DFT results

We ran PET-MAD-S 1.6+D3(BJ) (machine-learned potential) on FrRb2TaTe4 (space group I-42m, no. 121) (remark: without LO-TO splitting) and found that its highest Γ-point phonon frequency is 213 cm-1.